Relaxed structures from a DFT study of the Ga vacancy at the Ga core of the 30° Shockley partial in GaP (F-43m)

They can include metastable forms and reference structures, such as a clean host or a free molecule. Learned potentials proposed many of the starting structures, and made any amorphous part.

The defect in the dipole's cell (Ga287P288, charge -3), relaxed in r2SCAN:
575
Lattice="20.6184 -18.908 0.9328 19.5518 18.908 -0.8187 0 0 15.4207" pbc="T T T"
P 12.013 9.044 -0.344
Ga 27.632 9.837 -0.269
P 16.533 5.895 -0.175
Ga 25.452 6.676 -0.184
P 18.741 9.036 -0.157
P 25.418 9.033 -0.195
Ga 14.256 9.829 -0.226
P 14.278 12.193 -0.205
P 21.081 2.744 -0.057
Ga 16.59 3.533 -0.111
Ga 23.3 3.528 -0.073
P 23.232 5.889 -0.134
Ga 18.764 6.675 -0.14
Ga 20.97 9.821 -0.148
P 20.974 12.181 -0.119
Ga 16.519 12.977 -0.131
Ga 23.2 12.972 -0.141
P 16.574 15.336 -0.051
P 23.23 15.33 -0.071
Ga 14.574 0.378 0.043
Ga 18.816 16.132 -0.022
P 12.402 -0.423 0.073
P 25.794 -0.372 0.096
Ga 21.205 0.384 0.062
Ga 28.087 0.418 0.148
Ga 12.458 -2.783 0.255
Ga 25.856 -2.729 0.261
P 28.171 -6.666 0.395
Ga 10.317 -6.012 0.45
P 30.439 -3.426 0.421
Ga 30.403 -5.8 0.489
P 10.309 -3.7 0.452
P 8.076 -6.731 0.578
Ga 5.896 -2.765 0.704
Ga 32.73 -2.597 0.777
P 5.971 -0.398 0.883
Ga 3.804 0.402 0.931
P 32.682 -0.274 1.038
P 39.599 -0.407 1.063
Ga 37.393 0.387 1.108
P 4.061 2.765 1.156
Ga 6.338 3.523 1.236
P 6.386 5.897 1.324
Ga 33.077 3.603 1.405
P 33.207 5.955 1.461
Ga 8.641 6.658 1.492
P 30.999 2.627 1.595
P 10.976 2.69 1.616
Ga 28.779 6.718 1.616
P 28.75 9.067 1.636
Ga 10.891 9.865 1.557
Ga 13.201 3.517 1.725
P 13.16 5.887 1.655
P 26.569 5.903 1.734
Ga 15.396 6.676 1.737
P 15.384 9.04 1.714
Ga 24.306 9.816 1.741
P 17.729 2.747 1.839
Ga 26.63 3.538 1.786
P 19.888 5.889 1.796
Ga 22.113 6.672 1.79
P 22.083 9.031 1.776
Ga 17.62 9.823 1.767
P 17.634 12.185 1.796
P 24.299 12.17 1.77
Ga 19.867 12.973 1.818
P 9.153 -0.593 1.884
P 24.417 2.744 1.857
Ga 19.951 3.529 1.855
P 19.915 15.332 1.893
Ga 22.146 16.134 1.88
P 15.667 -0.401 2.003
P 22.35 -0.4 1.991
Ga 11.248 0.347 1.971
Ga 17.869 0.389 1.98
Ga 24.574 0.381 1.966
P 18.001 -16.147 2.104
Ga 20.222 -15.349 2.082
P 20.242 -3.54 2.109
Ga 15.771 -2.759 2.119
Ga 22.468 -2.758 2.118
P 29.278 -0.256 2.109
P 20.293 -12.984 2.159
Ga 15.86 -12.179 2.207
Ga 22.525 -12.198 2.175
P 15.873 -9.822 2.236
P 22.551 -9.833 2.202
Ga 18.09 -9.039 2.197
Ga 24.787 -9.048 2.25
P 18.072 -6.681 2.182
P 24.786 -6.684 2.226
Ga 13.613 -5.914 2.246
Ga 20.294 -5.899 2.171
P 13.569 -3.558 2.19
P 27.007 -3.52 2.214
Ga 27.023 -5.878 2.294
Ga 29.225 -2.586 2.261
P 29.278 -9.865 2.39
Ga 11.426 -9.078 2.357
P 11.413 -6.737 2.378
P 31.525 -6.664 2.444
Ga 9.186 -2.854 2.359
Ga 6.964 -5.951 2.523
Ga 33.771 -5.89 2.638
P 6.973 -3.61 2.587
P 33.814 -3.529 2.702
Ga 36.068 -2.756 2.809
Ga 7.241 0.365 2.798
P 2.712 -0.404 2.851
Ga 0.519 0.399 2.9
Ga 33.961 0.408 2.895
P 36.202 -0.39 2.991
P 7.488 2.718 3.168
P 34.226 2.769 3.275
Ga 29.913 3.609 3.393
Ga 32.092 6.714 3.4
Ga 9.774 3.445 3.471
P 9.772 5.84 3.452
P 29.872 5.959 3.535
P 12.014 9.045 3.51
Ga 12.01 6.663 3.557
Ga 14.254 9.835 3.627
Ga 27.639 9.836 3.579
P 14.271 12.204 3.644
P 14.36 2.738 3.693
P 27.727 2.76 3.716
Ga 16.588 3.528 3.746
P 16.532 5.891 3.68
P 23.234 5.89 3.717
Ga 18.763 6.673 3.715
Ga 25.453 6.682 3.662
P 18.742 9.034 3.697
P 25.421 9.039 3.659
Ga 20.972 9.82 3.707
P 20.979 12.181 3.735
Ga 16.514 12.981 3.72
Ga 23.207 12.973 3.713
Ga 27.838 0.376 3.784
P 21.079 2.744 3.794
Ga 23.295 3.529 3.772
P 16.565 15.343 3.796
P 23.246 15.333 3.782
Ga 18.807 16.136 3.83
P 19.007 -0.4 3.911
P 25.635 -0.404 3.943
Ga 14.515 0.38 3.909
Ga 21.216 0.385 3.9
P 21.326 -16.14 4.001
Ga 16.883 -15.353 4.04
Ga 23.571 -15.348 4.021
P 16.899 -3.546 4.048
Ga 19.112 -2.758 4.024
P 12.312 -0.42 3.959
P 16.957 -12.985 4.119
P 23.639 -12.984 4.103
Ga 19.178 -12.198 4.093
P 19.199 -9.834 4.122
Ga 21.427 -9.05 4.125
P 21.414 -6.689 4.108
Ga 16.949 -5.904 4.109
Ga 23.646 -5.907 4.136
P 23.597 -3.548 4.07
Ga 12.442 -2.775 4.113
Ga 25.831 -2.755 4.095
Ga 25.886 -12.209 4.173
P 25.913 -9.838 4.19
Ga 14.754 -9.049 4.173
P 14.736 -6.694 4.164
P 28.166 -6.674 4.248
P 12.543 -9.849 4.261
Ga 28.158 -9.051 4.294
Ga 10.288 -5.933 4.307
Ga 30.406 -5.843 4.342
P 10.252 -3.583 4.312
P 30.415 -3.465 4.252
P 8.072 -6.725 4.431
Ga 5.925 -2.78 4.554
Ga 32.681 -2.75 4.631
P 6.075 -0.413 4.702
Ga 3.877 0.395 4.767
P 32.932 -0.386 4.925
P 39.539 -0.401 4.909
Ga 37.323 0.399 4.938
P 4.076 2.761 5.006
Ga 6.347 3.526 5.083
Ga 33.191 3.595 5.236
P 6.389 5.898 5.174
Ga 30.913 0.623 5.289
P 33.198 5.945 5.315
Ga 8.644 6.655 5.347
P 30.955 2.91 5.414
Ga 10.893 9.856 5.415
P 10.957 2.687 5.473
P 13.156 5.879 5.512
Ga 28.765 6.72 5.471
P 28.748 9.067 5.492
Ga 13.194 3.506 5.586
Ga 26.609 3.546 5.621
P 26.558 5.906 5.59
Ga 15.393 6.671 5.591
Ga 22.115 6.67 5.643
P 15.383 9.037 5.564
P 22.083 9.029 5.631
Ga 17.62 9.821 5.619
Ga 24.306 9.814 5.596
P 17.636 12.183 5.643
P 24.297 12.168 5.628
P 17.733 2.746 5.693
P 24.402 2.747 5.712
Ga 19.954 3.528 5.711
P 19.89 5.888 5.65
Ga 19.869 12.972 5.668
P 19.918 15.334 5.737
Ga 22.15 16.137 5.727
P 15.68 -0.404 5.834
P 28.939 -0.4 5.832
Ga 17.879 0.388 5.82
Ga 24.51 0.388 5.837
Ga 20.213 -15.35 5.936
P 22.308 -0.407 5.856
Ga 11.149 0.346 5.871
P 17.982 -16.143 5.955
P 20.287 -12.985 6.013
Ga 22.521 -12.198 6.03
P 18.065 -6.688 6.04
Ga 20.287 -5.905 6.028
P 13.572 -3.563 6.034
P 20.233 -3.546 5.967
Ga 15.773 -2.762 5.966
Ga 22.456 -2.764 5.974
Ga 15.861 -12.186 6.06
P 15.866 -9.829 6.093
P 22.547 -9.834 6.057
Ga 24.786 -9.053 6.106
Ga 18.085 -9.046 6.053
P 24.78 -6.689 6.081
Ga 13.614 -5.918 6.094
P 26.985 -3.532 6.07
Ga 29.238 -2.74 6.13
P 29.279 -9.869 6.246
Ga 11.424 -9.081 6.194
P 11.413 -6.74 6.201
Ga 27.02 -5.897 6.151
P 31.526 -6.672 6.306
Ga 9.176 -2.857 6.305
Ga 6.963 -5.955 6.382
Ga 33.773 -5.9 6.501
P 6.965 -3.615 6.459
P 33.808 -3.531 6.582
Ga 36.072 -2.767 6.665
P 9.209 -0.586 6.747
P 2.725 -0.4 6.669
Ga 0.526 0.399 6.716
Ga 7.125 0.379 6.69
P 36.21 -0.398 6.867
Ga 33.999 0.43 6.961
P 7.466 2.724 7.026
P 34.218 2.787 7.168
Ga 9.764 3.439 7.333
P 9.768 5.836 7.31
Ga 32.093 6.715 7.269
Ga 29.867 3.609 7.407
P 29.869 5.959 7.388
Ga 12.008 6.659 7.413
P 12.014 9.04 7.367
Ga 27.631 9.835 7.433
P 14.37 2.735 7.548
P 16.535 5.893 7.534
Ga 25.448 6.677 7.525
P 25.417 9.033 7.516
Ga 14.257 9.826 7.48
P 14.28 12.194 7.498
P 27.693 2.772 7.568
Ga 16.592 3.531 7.6
Ga 23.294 3.529 7.637
P 23.229 5.889 7.576
Ga 18.766 6.673 7.57
P 18.742 9.035 7.551
Ga 20.972 9.819 7.562
P 20.975 12.18 7.589
Ga 16.523 12.973 7.572
Ga 23.201 12.971 7.568
P 16.579 15.334 7.645
P 23.23 15.33 7.636
Ga 27.821 0.422 7.731
P 21.077 2.742 7.655
Ga 18.822 16.133 7.679
P 21.329 -16.141 7.847
P 12.405 -0.424 7.784
P 18.985 -0.401 7.775
P 25.63 -0.403 7.776
Ga 14.577 0.377 7.755
Ga 21.194 0.383 7.771
Ga 23.575 -15.35 7.868
Ga 16.892 -15.349 7.903
Ga 19.178 -12.199 7.949
P 16.89 -3.546 7.906
P 23.592 -3.548 7.924
Ga 19.104 -2.759 7.883
P 16.954 -12.984 7.978
P 23.64 -12.985 7.954
Ga 25.888 -12.214 8.027
P 19.198 -9.835 7.978
P 25.914 -9.842 8.046
Ga 14.749 -9.05 8.03
Ga 21.426 -9.051 7.981
P 14.728 -6.694 8.021
P 21.413 -6.69 7.963
Ga 16.943 -5.904 7.966
Ga 23.644 -5.909 7.993
Ga 12.459 -2.784 7.966
Ga 25.824 -2.758 7.963
P 12.533 -9.841 8.115
Ga 28.158 -9.055 8.15
P 28.165 -6.677 8.107
P 30.423 -3.466 8.133
Ga 10.317 -6.014 8.16
Ga 30.408 -5.851 8.204
P 10.309 -3.702 8.163
P 8.076 -6.733 8.286
Ga 5.896 -2.765 8.412
Ga 32.694 -2.701 8.519
P 5.971 -0.398 8.589
Ga 3.804 0.403 8.633
P 39.594 -0.405 8.748
Ga 37.392 0.398 8.787
P 32.842 -0.349 8.882
P 4.061 2.764 8.864
Ga 6.338 3.522 8.946
P 6.386 5.896 9.034
Ga 33.158 3.6 9.141
P 33.199 5.949 9.181
Ga 8.641 6.656 9.204
P 10.977 2.689 9.327
P 30.946 2.884 9.325
Ga 28.761 6.733 9.333
P 28.746 9.076 9.344
Ga 10.894 9.855 9.271
Ga 13.202 3.516 9.437
P 13.161 5.886 9.367
P 26.561 5.902 9.449
Ga 15.397 6.674 9.445
P 15.385 9.038 9.42
Ga 26.618 3.541 9.524
P 19.89 5.889 9.508
Ga 22.115 6.67 9.505
P 22.083 9.03 9.488
Ga 17.621 9.822 9.475
Ga 24.306 9.815 9.454
P 17.636 12.183 9.502
P 24.298 12.17 9.481
Ga 19.869 12.972 9.525
P 9.152 -0.593 9.594
P 17.732 2.746 9.552
P 24.409 2.745 9.574
Ga 19.954 3.528 9.572
P 19.916 15.333 9.598
Ga 22.147 16.134 9.587
P 15.671 -0.401 9.717
P 22.325 -0.405 9.711
P 28.88 -0.393 9.665
Ga 11.249 0.347 9.682
Ga 17.874 0.388 9.697
Ga 24.533 0.386 9.703
P 17.997 -16.143 9.809
Ga 20.224 -15.349 9.787
P 20.235 -3.545 9.822
Ga 15.772 -2.759 9.831
Ga 22.459 -2.763 9.835
P 20.291 -12.985 9.867
Ga 15.862 -12.185 9.923
Ga 22.524 -12.2 9.884
P 15.867 -9.828 9.948
P 22.547 -9.836 9.912
Ga 18.087 -9.045 9.909
P 18.067 -6.687 9.893
P 24.777 -6.692 9.937
Ga 20.289 -5.903 9.884
P 13.57 -3.559 9.901
P 26.972 -3.54 9.929
Ga 24.785 -9.055 9.961
Ga 13.613 -5.915 9.957
Ga 27.014 -5.901 10.01
Ga 29.205 -2.716 9.985
Ga 30.939 0.629 9.982
P 29.278 -9.868 10.103
Ga 11.426 -9.081 10.069
P 11.413 -6.739 10.089
Ga 9.185 -2.854 10.069
P 31.532 -6.673 10.163
Ga 6.964 -5.951 10.232
P 6.971 -3.61 10.296
Ga 33.785 -5.91 10.352
P 33.836 -3.549 10.425
Ga 36.1 -2.777 10.519
Ga 7.238 0.365 10.507
P 2.715 -0.404 10.55
Ga 0.523 0.401 10.595
P 36.328 -0.419 10.707
Ga 34.137 0.363 10.788
P 7.487 2.717 10.879
P 34.246 2.75 11.017
Ga 32.102 6.72 11.137
Ga 9.773 3.444 11.181
P 9.772 5.839 11.163
P 12.015 9.044 11.225
Ga 29.9 3.692 11.287
P 29.862 6.018 11.256
Ga 12.01 6.662 11.269
Ga 14.257 9.827 11.336
Ga 27.637 9.839 11.294
P 14.36 2.738 11.404
P 27.738 2.757 11.44
P 16.532 5.892 11.391
P 23.236 5.888 11.433
Ga 18.763 6.674 11.427
Ga 25.455 6.679 11.388
P 18.741 9.036 11.408
P 25.421 9.037 11.372
Ga 20.971 9.822 11.418
P 14.279 12.192 11.358
P 20.977 12.183 11.446
Ga 16.52 12.972 11.433
Ga 23.205 12.974 11.423
P 21.085 2.744 11.512
Ga 16.588 3.529 11.458
Ga 23.303 3.527 11.502
P 16.578 15.331 11.513
P 23.243 15.335 11.493
Ga 18.817 16.132 11.541
P 19.015 -0.398 11.632
Ga 14.515 0.381 11.621
Ga 21.228 0.386 11.636
Ga 27.828 0.376 11.633
P 21.326 -16.138 11.707
Ga 23.571 -15.348 11.728
Ga 19.114 -2.757 11.74
P 12.312 -0.419 11.67
P 25.628 -0.403 11.661
Ga 16.898 -15.352 11.76
P 16.961 -12.985 11.834
P 23.64 -12.982 11.813
Ga 19.182 -12.198 11.805
P 19.2 -9.834 11.833
Ga 21.428 -9.049 11.837
P 21.414 -6.688 11.819
Ga 16.951 -5.902 11.822
P 16.901 -3.545 11.76
P 23.595 -3.547 11.783
Ga 12.442 -2.774 11.824
Ga 25.828 -2.756 11.832
Ga 25.887 -12.207 11.884
P 25.916 -9.836 11.901
Ga 14.758 -9.046 11.888
P 14.738 -6.692 11.875
Ga 23.645 -5.906 11.851
P 12.548 -9.845 11.974
Ga 28.161 -9.047 12.006
P 28.172 -6.668 11.961
Ga 10.288 -5.932 12.017
P 10.252 -3.582 12.022
P 30.44 -3.444 11.971
P 8.071 -6.722 12.142
Ga 30.414 -5.83 12.055
Ga 5.923 -2.78 12.265
Ga 32.738 -2.729 12.363
P 6.069 -0.413 12.412
Ga 3.87 0.396 12.477
Ga 31.036 0.623 12.478
P 39.59 -0.407 12.62
P 33.096 -0.417 12.74
Ga 37.396 0.399 12.676
P 4.074 2.762 12.716
Ga 6.345 3.526 12.793
P 6.389 5.899 12.884
Ga 33.196 3.588 12.991
P 33.213 5.944 13.037
Ga 8.644 6.658 13.058
Ga 10.891 9.868 13.126
P 10.955 2.687 13.183
P 30.995 2.875 13.164
P 13.155 5.879 13.224
Ga 28.766 6.735 13.216
P 28.747 9.079 13.209
Ga 13.193 3.507 13.296
P 26.567 5.898 13.307
Ga 15.393 6.672 13.302
P 15.383 9.037 13.278
P 22.082 9.03 13.342
Ga 17.619 9.821 13.332
Ga 24.305 9.815 13.309
P 24.296 12.169 13.338
P 17.733 2.748 13.405
P 24.425 2.744 13.435
Ga 19.955 3.53 13.424
Ga 26.642 3.53 13.377
P 19.89 5.89 13.362
Ga 22.115 6.672 13.358
P 17.635 12.183 13.361
Ga 19.868 12.973 13.381
Ga 22.148 16.137 13.441
P 15.68 -0.402 13.545
P 29.106 -0.325 13.53
Ga 17.88 0.39 13.534
P 19.917 15.333 13.455
Ga 20.22 -15.346 13.647
P 22.353 -0.398 13.586
Ga 11.147 0.346 13.58
Ga 24.578 0.385 13.605
P 17.996 -16.14 13.673
P 20.293 -12.981 13.724
Ga 22.525 -12.194 13.741
Ga 20.293 -5.899 13.741
P 13.573 -3.56 13.744
P 20.241 -3.54 13.68
Ga 15.774 -2.76 13.678
Ga 22.466 -2.756 13.695
Ga 15.867 -12.181 13.779
P 15.872 -9.823 13.805
P 22.553 -9.829 13.768
Ga 18.09 -9.041 13.766
Ga 24.791 -9.045 13.818
P 18.071 -6.682 13.751
P 24.79 -6.679 13.791
Ga 13.616 -5.915 13.805
P 27.01 -3.511 13.782
Ga 29.26 -2.669 13.844
Ga 11.425 -9.075 13.908
P 11.414 -6.735 13.91
Ga 27.029 -5.875 13.864
P 29.279 -9.866 13.958
P 31.526 -6.66 14.021
Ga 9.175 -2.857 14.015
Ga 6.962 -5.955 14.094
Ga 33.78 -5.904 14.213
P 6.963 -3.614 14.17
P 33.829 -3.554 14.3
Ga 36.084 -2.767 14.379
P 2.73 -0.4 14.388
Ga 0.533 0.399 14.446
Ga 7.121 0.379 14.401
P 9.206 -0.585 14.453
P 36.303 -0.409 14.583
P 7.464 2.725 14.736
Ga 34.091 0.368 14.757
P 34.244 2.764 14.898
Ga 9.762 3.439 15.044
P 9.767 5.837 15.02
Ga 32.095 6.728 14.983
P 29.887 5.945 15.1
Ga 12.006 6.663 15.123
Ga 29.968 3.579 15.202
P 14.368 2.736 15.258
P 27.761 2.766 15.297
P 18.993 -0.398 15.485
P 21.33 -16.14 15.562
Ga 16.887 -15.348 15.623
Ga 23.575 -15.349 15.581
P 16.893 -3.542 15.616
P 23.618 -3.532 15.634
Ga 19.107 -2.756 15.593
P 16.966 -12.98 15.691
P 23.642 -12.984 15.666
Ga 19.184 -12.193 15.661
Ga 25.889 -12.21 15.738
P 19.206 -9.829 15.689
Ga 14.753 -9.043 15.741
Ga 21.433 -9.043 15.692
P 14.731 -6.688 15.731
P 21.424 -6.68 15.674
Ga 16.946 -5.899 15.677
Ga 23.657 -5.893 15.704
P 12.538 -9.83 15.824
P 25.917 -9.838 15.756
Ga 28.159 -9.043 15.859
